amorphous SiO2 (densified), one NH3 molecule, lowest-energy solute site in one amorphous cell, centred 2.07 Å from the nearest atom of the solute-free host, minimum solute–host separation r(H–O) = 1.91 Å; r2SCAN+rVV10 (remark: not checked against measurements; the glass is a bond-switching model); solution energy (relative to the free gas, negative if bound): -0.79 eV; ZPE correction to the solution energy: 0.18 eV